DFT results

Q: What does r2SCAN give for cleavage through a sheet of Mn on Ta sites in the (10-10) plane of tantalum nitride (TaN) [P-6m2] (WC-type structure, 2.95 Mn per nm² or 1 per 4 primitive cells of the plane, neutral cell, cut between atomic planes 1.70 Å apart, with N outermost on one side and Ta on the other, with Mn on the relaxed surface after cleaving) (remark: r2SCAN probably overstates the clean faces' magnetism; the clean faces are a reconstruction, which may need heat to form)?
A: The workfunction (of the face with Mn, on the side cut with Ta outermost) is 4.0 eV.

Task: estimate the r2SCAN result for the (100) surface of CuZn [Pm-3m] (17.5 Å slab, relaxed in the 1×1 cell, cut between atomic planes 1.46 Å apart, with Zn outermost on one side and Cu on the other).
Answer: workfunction (on the side cut with Zn outermost) 3.9 eV and workfunction (on the side cut with Cu outermost) 4.4 eV

Task: estimate the r2SCAN+rVV10 on rescaled PBEsol geometries result for the (465) surface of Pt [Fm-3m] (unreconstructed, vicinal to (111)) (remark: not checked against measurements; run without spin, though a magnetic state lies lower).
Answer: workfunction 5.7 eV
In experiments on Pt (fcc, Fm-3m), the work function is 5.6 eV.

Task: estimate the r2SCAN result for cleavage through a sheet of Al on Mo sites in the (100) plane of Mo [Im-3m] (2.52 Al atoms/nm² (1 per 4 primitive surface cells), charge-neutral supercell, cleaved between atomic layers 1.58 Å apart, Al on the relaxed cleavage surface) (remark: r2SCAN probably overstates the clean faces' magnetism).
Answer: workfunction (of the face with Al) 3.8 eV